| compound | space group | case | theory | remark | result |
|---|---|---|---|---|---|
| 4H-SiC | P63mc | Sr on C's site, on the 2a site with 4 Si neighbours at a mean 1.89 Å | r2SCAN with HSE06 band edges | a lower state may be missing; the host's gap may be too narrow | transition level above valence band (+2/+1) 2.01 eV; transition level below conduction band (+2/+1) 1.12 eV; transition level above valence band (+1/-1) 2.75 eV; transition level below conduction band (+1/-1) 0.39 eV |
| polar Pca2_1 ZrO<sub>2</sub>(001) slab between the (110) faces of two vanadium electrodes shorted together | - | 8 cation planes thick, bcc V strained to fit the film, abrupt single-domain model, polarization counted from cubic fluorite | r2SCAN+rVV10 | not checked against measurements | out-of-plane strain in the film's middle (relative to the bulk at the same in-plane lattice) 0.3 %; mean out-of-plane polar cation-anion offset in the bulk 0.29 Å |
| α-quartz SiO2 | P3221 | C on Si's site next to C on Si's site, charge +1, C1 symmetry, local vibrational mode: the 4th highest of 5 | r2SCAN meta-GGA | its lab check passed, but had no case like this; may lie within the host's longitudinal optical band | isotope shift of the harmonic wavenumber (¹³C in place of ¹²C at both of the defect's C) -21.1 cm-1; isotope shift of the harmonic wavenumber (¹⁸O in place of ¹⁶O at an O 1.33 Å from the defect's C) -11.4 cm-1 |
| initially unpassivated, dimerized diamond (100) in the symmetric (2×1) structure, after adsorbing 7.9 fluorine atoms per nm² | - | reaction HF(g) → F(surface) + 1/2 H2(g), 1.01 nm² cell | r2SCAN+rVV10 | this method missed its lab check on metals; r2SCAN+rVV10's magnetism here may be an artefact | mean reaction energy (from zero up to this coverage) -1.16 eV |